Crystal; Case; Theory; Remark; Result
In-Ga-Zn oxide (amorphous, 5:1:6 metal atomic ratio); "O atom (bonded to 1 In, 1 Ga and 2 Zn; 3.54 Å from the defect) at an O vacancy holding one H (charge -1; as H on metal; the missing O was bonded to 2 In and 2 Zn; nearest metals Zn at 1.9 Å, In at 2.1 Å, In at 2.1 Å, Zn at 2.5 Å and In at 3.2 Å)"; r2SCAN; "such values missed their lab check; a learned potential made the glass; it may ionize in a larger cell; metals trap two of the electrons, and in HSE06 such forms are almost never as stable as charge +1"; "¹⁷O C_Q 2.46 MHz; η (EFG) 0.78"
amorphous InGaZnO4 quenched at 270 K/ps; "O atom (bonded to 2 In and 1 Ga; 3.75 Å from the defect) at interstitial H (charge +1; as a hydroxyl; nearest metals Zn at 2.4 Å, Zn at 2.5 Å, Zn at 2.6 Å, Ga at 2.6 Å and In at 2.6 Å)"; r2SCAN; "such values missed their lab check; a learned potential made the glass"; "¹⁷O C_Q 3.18 MHz; η (EFG) 0.47"
amorphous oxide of Ga and Zn in the atomic ratio 1:2; "O atom (bonded to 4 Zn; 2.89 Å from the defect) at an O vacancy holding two H (charge 0; as two H on metals; the missing O was bonded to 1 Ga and 3 Zn; nearest metals Zn at 1.6 Å, Ga at 1.9 Å, Zn at 1.9 Å, Zn at 3.0 Å and Zn at 3.2 Å)"; HSE06 on r²SCAN geometries; "such values missed their lab check; a learned potential made the glass"; ¹⁷O C_Q 2.54 MHz
In-Ga-Zn oxide (amorphous, 4:2:3 metal atomic ratio); O atom (bonded to 3 In at 2.08 to 2.15 Å), quenched structure 2, no defects; r2SCAN; "such values missed their lab check; a learned potential made the glass"; "¹⁷O C_Q 5.34 MHz; η (EFG) 0.23"
In-Ga-Zn oxide (amorphous, 1:1:2 metal atomic ratio); "O atom (bonded to 1 In and 3 Zn; 3.71 Å from the defect) at an O vacancy holding one H (charge -1; as H on metal; the missing O was bonded to 1 In, 1 Ga and 2 Zn; nearest metals Zn at 2.0 Å, Ga at 2.0 Å, In at 2.1 Å, Zn at 2.3 Å and Zn at 3.4 Å)"; LAK on r²SCAN geometries; "such values missed their lab check; a learned potential made the glass; it may ionize in a larger cell; metals trap two of the electrons, and in HSE06 such forms are almost never as stable as charge +1; the sign means little, as η is near 1"; ¹⁷O C_Q -2.03 MHz
In-Ga-Zn oxide (amorphous, 3:1:1 metal atomic ratio); O atom (bonded to 1 In, 1 Ga and 2 Zn at 1.89 to 2.23 Å), quenched structure 3, no defects; HSE06 on r²SCAN geometries; "such values missed their lab check; a learned potential made the glass"; ¹⁷O C_Q -1.98 MHz
amorphous In-Ga oxide (In:Ga = 3:1); "O atom (bonded to 2 In and 1 Ga; 3.64 Å from the defect) at interstitial H (charge +1; as a hydroxyl; nearest metals Ga at 2.4 Å, In at 2.5 Å, Ga at 2.5 Å, In at 2.6 Å and In at 3.3 Å)"; HSE06 on r²SCAN geometries; "such values missed their lab check; a learned potential made the glass"; ¹⁷O C_Q 6.52 MHz
In-Ga-Zn oxide (amorphous, 2:1:1 metal atomic ratio); O atom (bonded to 1 In, 1 Ga and 1 Zn at 1.85 to 2.03 Å), quenched structure 1, no defects; HSE06 on r²SCAN geometries; "such values missed their lab check; a learned potential made the glass"; ¹⁷O C_Q 5.67 MHz
amorphous oxide of In and Zn in the atomic ratio 1:1; O atom (bonded to 2 In and 1 Zn at 1.91 to 2.05 Å), quenched structure 1, no defects; HSE06 on r²SCAN geometries; "such values missed their lab check; a learned potential made the glass"; ¹⁷O C_Q 5.49 MHz
In-Ga-Zn oxide (amorphous, 2:3:1 metal atomic ratio); "O atom (bonded to 2 In and 2 Ga; 3.67 Å from the defect) at interstitial H (charge -1; as a hydroxyl; nearest metals Ga at 2.5 Å, In at 2.5 Å, Ga at 2.6 Å, Ga at 3.0 Å and Ga at 3.0 Å)"; LAK on r²SCAN geometries; "such values missed their lab check; a learned potential made the glass; it may ionize in a larger cell; metals trap two of the electrons, and in HSE06 such forms are almost never as stable as charge +1"; ¹⁷O C_Q -2.38 MHz
In-Ga-Zn oxide (amorphous, 2:2:1 metal atomic ratio); "O atom (bonded to 2 In, 1 Ga and 1 Zn; 2.89 Å from the defect) at interstitial H (charge -1; as H on metal; nearest metals Zn at 1.6 Å, In at 2.3 Å, In at 2.6 Å, Ga at 3.4 Å and In at 3.6 Å)"; LAK on r²SCAN geometries; "such values missed their lab check; a learned potential made the glass; usually not the lowest form at this charge; the sign means little, as η is near 1"; ¹⁷O C_Q 1.79 MHz
amorphous Ga2O3; "O atom (bonded to 3 Ga; 3.45 Å from the defect) at an O vacancy holding two H (charge +2; as one H on metal and a hydroxyl; the missing O was bonded to 3 Ga; nearest metals Ga at 1.8 Å, Ga at 1.9 Å, Ga at 2.2 Å, Ga at 2.8 Å and Ga at 2.9 Å)"; r2SCAN; "such values missed their lab check; a learned potential made the glass"; "¹⁷O C_Q 5.96 MHz; η (EFG) 0.35"
In-Ga-Zn oxide (amorphous, 1:3:6 metal atomic ratio); "O atom (bonded to 1 In and 4 Zn; to 4 Zn without the defect; 2.93 Å from the defect) at an O vacancy (charge +2; the missing O was bonded to 2 Ga and 1 Zn; nearest metals Ga at 1.8 Å, Zn at 2.0 Å, Ga at 2.7 Å, Zn at 3.0 Å and Zn at 3.5 Å)"; r2SCAN; "such values missed their lab check; a learned potential made the glass; includes a lasting rearrangement of the glass"; "¹⁷O C_Q 2.34 MHz; η (EFG) 0.76"
amorphous oxide of In and Ga in the atomic ratio 1:5; "O atom (bonded to 3 Ga; 3.27 Å from the defect) at interstitial H (charge +1; as a hydroxyl; nearest metals Ga at 2.4 Å, Ga at 2.6 Å, In at 2.7 Å, Ga at 2.9 Å and Ga at 3.6 Å)"; HSE06 on r²SCAN geometries; "such values missed their lab check; a learned potential made the glass"; ¹⁷O C_Q 4.85 MHz
amorphous oxide of In and Ga in the atomic ratio 1:1; "O atom (of a hydroxyl; neighbours Ga at 1.86 Å (which has 4 O), In at 2.14 Å (5 O); H at 1.038 Å; 1.04 Å from the defect) at interstitial H (charge +1; as a hydroxyl; nearest metals Ga at 2.4 Å, In at 2.7 Å, Ga at 2.8 Å, In at 2.9 Å and In at 3.1 Å)"; r2SCAN; "such values missed their lab check; a learned potential made the glass; includes a lasting rearrangement of the glass"; "¹⁷O C_Q 6.00 MHz; η (EFG) 0.08"
amorphous In-Ga-Zn oxide (In:Ga:Zn = 4:1:1); "O atom (bonded to 4 In; 3.56 Å from the defect) at an O vacancy (charge 0; the missing O was bonded to 2 In and 1 Ga; nearest metals In at 1.6 Å, In at 1.8 Å, Ga at 2.8 Å, In at 3.2 Å and In at 3.9 Å)"; HSE06 on r²SCAN geometries; "such values missed their lab check; a learned potential made the glass; includes a lasting rearrangement of the glass"; ¹⁷O C_Q -2.71 MHz